At the r²SCAN level, ordered Mo3Ge0.75Si0.25 (space group Pmmm, orthorhombic) shows a states at the Fermi level per eV per atom of its element (Mo 4d) of 0.56, a states at the Fermi level per eV per atom of its element (Ge 4s) of 0.009, a states at the Fermi level per eV per atom of its element (Ge 4p) of 0.11 and a states at the Fermi level per eV per atom of its element (Si 3p) of 0.11. At the r²SCAN level, Tb4Ir7Ge6 (space group Im-3m, cubic) shows a states at the Fermi level per eV per atom of its element (Tb 5d) of 0.36, a states at the Fermi level per eV per atom of its element (Ir 5d) of 0.35, a states at the Fermi level per eV per atom of its element (Ge 4s) of 0.009 and a states at the Fermi level per eV per atom of its element (Ge 4p) of 0.12. At the r²SCAN level, Y4PdSe3 (space group Cmmm, orthorhombic) shows a states at the Fermi level per eV per atom of its element (Y 4d) of 0.74, a states at the Fermi level per eV per atom of its element (Pd 4d) of 0.085 and a states at the Fermi level per eV per atom of its element (Se 4p) of 0.075. At the r²SCAN level, V2Cr6Mn (space group C2/m, monoclinic) shows a states at the Fermi level per eV per atom of its element (V 3d) of 0.71, a states at the Fermi level per eV per atom of its element (Cr 3d) of 0.21 and a states at the Fermi level per eV per atom of its element (Mn 3d) of 0.19. According to r2SCAN+rVV10, Ba2GeN (space group Pnma, orthorhombic) has a states at the Fermi level per eV per atom of its element (Ba 5d) of 0.51, a states at the Fermi level per eV per atom of its element (Ge 4s) of 0.017, a states at the Fermi level per eV per atom of its element (Ge 4p) of 1.13 and a states at the Fermi level per eV per atom of its element (N 2p) of 0.53. According to r²SCAN, SrPd6Ga12 (space group R-3m) has a states at the Fermi level per eV per atom of its element (Sr 4d) of 0.14, a states at the Fermi level per eV per atom of its element (Pd 4d) of 0.12, a states at the Fermi level per eV per atom of its element (Ga 4s) of 0.063 and a states at the Fermi level per eV per atom of its element (Ga 4p) of 0.18. According to r²SCAN, Ta4CoB (space group P4/mcc) has a states at the Fermi level per eV per atom of its element (Ta 5d) of 0.65, a states at the Fermi level per eV per atom of its element (Co 3d) of 0.76 and a states at the Fermi level per eV per atom of its element (B 2p) of 0.10. At the r²SCAN level, Y3Pd3Al8 (space group Immm, orthorhombic) shows a states at the Fermi level per eV per atom of its element (Y 4d) of 0.68, a states at the Fermi level per eV per atom of its element (Pd 4d) of 0.15 and a states at the Fermi level per eV per atom of its element (Al 3p) of 0.22. According to r²SCAN, BaAu2GaAl (space group I-4m2) has a states at the Fermi level per eV per atom of its element (Ba 5d) of 0.64, a states at the Fermi level per eV per atom of its element (Au 5d) of 0.11, a states at the Fermi level per eV per atom of its element (Ga 4s) of 0.049, a states at the Fermi level per eV per atom of its element (Ga 4p) of 0.70 and a states at the Fermi level per eV per atom of its element (Al 3p) of 0.66. At the r²SCAN level, Sc4RhCu3 (space group Pmmm, orthorhombic) shows a states at the Fermi level per eV per atom of its element (Sc 3d) of 0.77, a states at the Fermi level per eV per atom of its element (Rh 4d) of 0.42 and a states at the Fermi level per eV per atom of its element (Cu 3d) of 0.13. At the r²SCAN level, Zr5Mn4Cu (space group P4/mmm, tetragonal) shows a states at the Fermi level per eV per atom of its element (Zr 4d) of 0.84, a states at the Fermi level per eV per atom of its element (Mn 3d) of 0.44 and a states at the Fermi level per eV per atom of its element (Cu 3d) of 0.11. At the r²SCAN level, La2Pd3PtSn2 (space group P3m1) shows a states at the Fermi level per eV per atom of its element (La 5d) of 0.60, a states at the Fermi level per eV per atom of its element (La 4f) of 0.083, a states at the Fermi level per eV per atom of its element (Pd 4d) of 0.27, a states at the Fermi level per eV per atom of its element (Pt 5d) of 0.24, a states at the Fermi level per eV per atom of its element (Sn 5s) of 0.031 and a states at the Fermi level per eV per atom of its element (Sn 5p) of 0.84.